First-principles data

At the DFT (r2SCAN) level, Ba₂ScN₄ (No. 139) (in the Ba₂ScO₄ lattice) shows a theoretical electronic band gap of 0.00 eV.

According to DFT-LDA, Co₄Si (No. 87) (ferromagnetic alignment) has a largest atomic spin magnetic moment of 1.071 Bohr magnetons.

At the rVV10 level, KrF₂ (No. 139) (external pressure of 4 GPa) shows a theoretical electronic band gap of 2.35 eV.

According to hybrid DFT (HSE06), ScSb (No. 194) (initial structure: wurtzite) has a theoretical electronic band gap of 0.00 eV.